DFT results

According to ωB97M-V//ωB97X-D3(BJ), gaseous LaCl2(SMe2) (name: dichloro(dimethyl sulfide)lanthanum) (remark: not checked against measurements) has an IE_ad of 4.98 eV.
At the ωB97M-V/SMD//B3LYP-D4 level, the oxidation of the Si–H bond in SiH2F-H by H2O2 in aqueous solution (3 extra explicit H2O, [etchant] = 1 M, multistep oxidation pathway) (remark: this method missed its lab check) shows a ΔG‡ component at 25 °C from the electronic energy in vacuum of 74.7 kJ/mol, a continuum solvation correction ΔΔG_solv to the free-energy barrier at 25 °C of -19.1 kJ/mol, a ZPE part of the Gibbs barrier (25 °C) of 1.3 kJ/mol, a thermal enthalpy part of the Gibbs energy barrier at 25 °C of -1.1 kJ/mol and a -TΔS term in the Gibbs free energy barrier at 25 °C of 45.4 kJ/mol.
At the PBE0-D3(BJ)//ωB97X-D3(BJ) level, the gas-phase silylation RuCl2(CO)3 + Si2H6 → Ru(SiH3)Cl(CO)3 + SiH3Cl (remark: not checked against measurements) shows a molar reaction enthalpy Δ_rH at T = 298 K of -115.2 kJ/mol.
According to B2GP-PLYP-D3(BJ)//ωB97X-D3(BJ), gaseous Mo(CO)4(CNMe) (name: tetracarbonyl(methyl isocyanide)molybdenum) has an ionisation energy (vertical) of 7.71 eV.